Computed values

At the PET-OMat-S+D3(BJ) (machine-learned potential) level, MgCu2TiTe4 (I-42m, tetragonal) shows a wavenumber of the lowest-lying optical phonon at the Brillouin zone centre (negative if imaginary) of 38.45 cm-1.
At the PET-MAD-S 1.6 (machine-learned potential) level, HgZn7S7Se (P3m1, trigonal) shows an atomic volume of 20.7 Å3/atom.